Computed values

Within HISS+SOC, the (100) surface of Zr2PtSi2 in P4/mbm (9.5 Å film) is found to have a work function φ of 3.5 eV.
the As1 Cr2(100) surface in P4/nmm (5.2 Å slab) was studied in r²SCAN, where its work function φ equals 4.0 eV.